Calculated properties

bare amorphous InGaZnO4, surface Ga atom (bonded to 4 O, and to O of the adsorbate; 1.9 Å below the adsorbate-free surface's top heavy atom) beside intact adsorbed Si(OEt)4, coverage 0.86 per nm²; r2SCAN ΔSCF on r2SCAN+rVV10 geometries (remark: its lab check passed, but had no case like this; one small patch, and a learned potential made the glass; at best metastable, as a reacted form is lower); ΔE_B(Ga 2p3/2) relative to the substrate line 0.27 eV; Ga 2p3/2 XPS shift due to initial-state effects, measured from the substrate's own peak 0.03 eV; final-state (screening) contribution to the Ga 2p3/2 binding energy shift from the substrate line 0.24 eV
GaN(0001), with NH2 on three in four of the top Ga atoms and NH3 on the rest, surface Ga atom (bonded to 4 N; 1.9 Å below the surface's top heavy atom; one of 12 alike); HSE06 ΔSCF on r2SCAN+rVV10 geometries (remark: its lab check passed, but had no case like this; the slab has an unscreened polarization field; the slab's own field lowers the top's lines by roughly 0.2 eV against the substrate's); ΔE_B(Ga 2p3/2) relative to the substrate line -0.09 eV